{"formula": "rubidium osmium fluoride (Rb₂OsF₆)", "sg": "Fm3̄m", "xc": "DFT-HSE06", "largest atomic spin magnetic moment [μ_B]": 1.681}
{"formula": "intermetallic CoCu₃Al", "sg": "I4mm", "case": "(110) face, film thickness 7.5 Å", "xc": "HISS", "remark": "doubtful: the result may owe much to the strain of another method's geometry", "largest atomic spin magnetic moment [μ_B]": 2.377}
{"formula": "Sr₆V₄AsO₁₅", "sg": "R3m", "xc": "r2SCAN-L", "largest atomic spin magnetic moment [μ_B]": 0.340}
{"formula": "cesium nickel bromide (Cs₂NiBr₅)", "sg": "I4mm", "case": "(100) face, film thickness 11.3 Å", "xc": "r2SCAN+rVV10", "largest atomic spin magnetic moment [μ_B]": 0.950}
{"formula": "potassium ruthenium bromide (K₂RuBr₆)", "sg": "C2/m", "case": "(110) face, film thickness 11.7 Å", "xc": "DFT-r2SCAN", "largest atomic spin magnetic moment [μ_B]": 1.518}
{"formula": "zinc manganese tin oxide (ZnMn₂SnO₆)", "sg": "R3", "xc": "SCAN+rVV10", "largest atomic spin magnetic moment [μ_B]": 4.310}
{"formula": "MnS2", "sg": "P-3m1", "case": "sheet, 3 layers", "xc": "DFT-HSE06", "largest atomic spin magnetic moment [μ_B]": 3.440}
{"formula": "M-yttrium orthotantalate", "sg": "C2/c", "case": "H_O center (3-fold site), 1 of 16 replaced", "xc": "rev-vdW-DF2", "remark": "doubtful: differences from other cells or methods may come from unequal k-meshes, smearings or other settings", "largest atomic spin magnetic moment [μ_B]": 0.565}
{"formula": "melilite-type Be₂Pr₂GeO₇", "case": "(100) face, film thickness 3.8 Å", "xc": "DFT-r2SCAN", "remark": "not the ground state", "largest atomic spin magnetic moment [μ_B]": 1.869}
{"formula": "WMo2VTe8", "sg": "P3m1", "xc": "r2SCAN+rVV10", "largest atomic spin magnetic moment [μ_B]": 1.234}
{"formula": "cesium lithium manganese hydride (Cs₂LiMnH₆)", "sg": "P3̄", "xc": "PBEsol+SOC", "largest atomic spin magnetic moment [μ_B]": 2.053, "maximum magnitude of the site-projected orbital moment [μ_B]": 0.016}
{"formula": "gadolinium oxide chloride", "sg": "P4/nmm", "xc": "DFT-r2SCAN", "largest atomic spin magnetic moment [μ_B]": 6.921}